## ordered Sr0.5Ca0.5F2 [I41/amd, No. 141]
DFT-r2SCAN results
vibrational free energy at 50 K: 44 meV per atom
vibrational free energy at 100 K: 42 meV per atom
vibrational free energy at 200 K: 30 meV per atom
vibrational free energy at 298 K: 9 meV per atom
vibrational free energy at 600 K: -98 meV per atom
vibrational free energy at 1000 K: -298 meV per atom

## Ni3CuO4 [Cmmm, No. 65]
r2SCAN+U results
vibrational free energy at 50 K: 58 meV per atom
vibrational free energy at 100 K: 57 meV per atom
vibrational free energy at 200 K: 49 meV per atom
vibrational free energy at 298 K: 32 meV per atom
vibrational free energy at 600 K: -56 meV per atom
vibrational free energy at 1000 K: -230 meV per atom

## C8H16N2O8S2 [P-1, No. 2]
r2SCAN+rVV10 results
vibrational free energy at 50 K: 204 meV per atom
vibrational free energy at 100 K: 203 meV per atom
vibrational free energy at 200 K: 197 meV per atom
vibrational free energy at 298 K: 187 meV per atom
vibrational free energy at 600 K: 137 meV per atom
vibrational free energy at 1000 K: 33 meV per atom

## Al10PtBa3O20 [C2/m, No. 12]
DFT-r2SCAN results
vibrational free energy at 50 K: 81 meV per atom
vibrational free energy at 100 K: 80 meV per atom
vibrational free energy at 200 K: 73 meV per atom
vibrational free energy at 298 K: 59 meV per atom
vibrational free energy at 600 K: -16 meV per atom
vibrational free energy at 1000 K: -168 meV per atom

## HgCu2GeSeS3 [Cm, No. 8]
DFT-r2SCAN results
vibrational free energy at 50 K: 32 meV per atom
vibrational free energy at 100 K: 27 meV per atom
vibrational free energy at 200 K: 5 meV per atom
vibrational free energy at 298 K: -26 meV per atom
vibrational free energy at 600 K: -166 meV per atom
vibrational free energy at 1000 K: -411 meV per atom

## SnMnTeO6 [P-31c, No. 163]
r2SCAN+U results
vibrational free energy at 50 K: 71 meV per atom
vibrational free energy at 100 K: 69 meV per atom
vibrational free energy at 200 K: 61 meV per atom
vibrational free energy at 298 K: 46 meV per atom
vibrational free energy at 600 K: -36 meV per atom
vibrational free energy at 1000 K: -199 meV per atom

## VAlO4 [I-4, No. 82]
DFT-r2SCAN results
vibrational free energy at 50 K: 83 meV per atom
vibrational free energy at 100 K: 80 meV per atom
vibrational free energy at 200 K: 70 meV per atom
vibrational free energy at 298 K: 53 meV per atom
vibrational free energy at 600 K: -32 meV per atom
vibrational free energy at 1000 K: -198 meV per atom

## scheelite-type SmAsO4
DFT-r2SCAN results
vibrational free energy at 50 K: 73 meV per atom
vibrational free energy at 100 K: 71 meV per atom
vibrational free energy at 200 K: 63 meV per atom
vibrational free energy at 298 K: 47 meV per atom
vibrational free energy at 600 K: -36 meV per atom
vibrational free energy at 1000 K: -201 meV per atom

## NH4CsF2 [Pnma, No. 62]
DFT-r2SCAN results
vibrational free energy at 50 K: 183 meV per atom
vibrational free energy at 100 K: 180 meV per atom
vibrational free energy at 200 K: 167 meV per atom
vibrational free energy at 298 K: 149 meV per atom
vibrational free energy at 600 K: 68 meV per atom
vibrational free energy at 1000 K: -81 meV per atom

## Na2TeBr6 [R-3]
r2SCAN+rVV10 results
vibrational free energy at 50 K: 19 meV per atom
vibrational free energy at 100 K: 11 meV per atom
vibrational free energy at 200 K: -18 meV per atom
vibrational free energy at 298 K: -59 meV per atom
vibrational free energy at 600 K: -229 meV per atom
vibrational free energy at 1000 K: -515 meV per atom

## GePO3F [P21/c, No. 14]
r2SCAN+rVV10 results
vibrational free energy at 50 K: 83 meV per atom
vibrational free energy at 100 K: 81 meV per atom
vibrational free energy at 200 K: 70 meV per atom
vibrational free energy at 298 K: 53 meV per atom
vibrational free energy at 600 K: -34 meV per atom
vibrational free energy at 1000 K: -201 meV per atom

## Ba7Ti(BO3)6 [R-3]
DFT-r2SCAN results
vibrational free energy at 50 K: 82 meV per atom
vibrational free energy at 100 K: 80 meV per atom
vibrational free energy at 200 K: 68 meV per atom
vibrational free energy at 298 K: 49 meV per atom
vibrational free energy at 600 K: -42 meV per atom
vibrational free energy at 1000 K: -215 meV per atom

## SnS2O6 [P21/c, No. 14]
DFT-r2SCAN results
vibrational free energy at 50 K: 81 meV per atom
vibrational free energy at 100 K: 79 meV per atom
vibrational free energy at 200 K: 69 meV per atom
vibrational free energy at 298 K: 53 meV per atom
vibrational free energy at 600 K: -31 meV per atom
vibrational free energy at 1000 K: -195 meV per atom

## Ba5SrS6 [C2/m]
r2SCAN+rVV10 results
vibrational free energy at 50 K: 25 meV per atom
vibrational free energy at 100 K: 20 meV per atom
vibrational free energy at 200 K: -3 meV per atom
vibrational free energy at 298 K: -38 meV per atom
vibrational free energy at 600 K: -187 meV per atom
vibrational free energy at 1000 K: -445 meV per atom

## antifluorite Mg2Ge [Fm-3m]
DFT-r2SCAN results
vibrational free energy at 50 K: 36 meV per atom
vibrational free energy at 100 K: 34 meV per atom
vibrational free energy at 200 K: 19 meV per atom
vibrational free energy at 298 K: -6 meV per atom
vibrational free energy at 600 K: -125 meV per atom
vibrational free energy at 1000 K: -343 meV per atom

## Mg2SiO4 [Cmc21]
DFT-r2SCAN results
vibrational free energy at 50 K: 85 meV per atom
vibrational free energy at 100 K: 85 meV per atom
vibrational free energy at 200 K: 81 meV per atom
vibrational free energy at 298 K: 71 meV per atom
vibrational free energy at 600 K: 9 meV per atom
vibrational free energy at 1000 K: -127 meV per atom